Computed values

formation of Al(SiH₂F)F₂ from AlF₃ and SiH₂ via gas-phase insertion; ωB97X-D3(BJ); ΔS_r(T = 298 K, P = 1 bar) -130.4 J/(mol K); zero-point energy correction to the reaction enthalpy 15.8 kJ/mol
silyl-transfer reaction MoO₂F₂ + SiH₄ → MoO₂(SiH₃)F + HF in the gas phase; ωB97X-D3(BJ) (remark: a species has a lower, rearranged form); ΔS_r(T = 298 K, P = 1 bar) 17.2 J/(mol K); zero-point energy correction to the reaction enthalpy 0.6 kJ/mol
gas-phase reaction Si(CH3)3(NHSi(CH3)3) + SiF(OSiH3)3 → SiF(CH3)3 + Si(CH3)3(NHSi(OSiH3)3), second reactant: a molecular model of a fluoride; surface modeled: silica; ωB97X-D3(BJ); ΔS_r(T = 298 K, P = 1 bar) -8.2 J/(mol K); zero-point energy correction to the reaction enthalpy -0.2 kJ/mol
gas-phase reaction MoCl5 + Si(NH2)3 → MoCl4 + SiCl(NH2)3, second reactant: a molecular model of a K centre, which is a threefold Si with an unpaired electron; surface modeled: silicon nitride; ωB97X-D3(BJ) (remark: the pair has a much lower bound form, so the molecule may stay on the site instead); ΔS_r(T = 298 K, P = 1 bar) -14.1 J/(mol K); zero-point energy correction to the reaction enthalpy 4.3 kJ/mol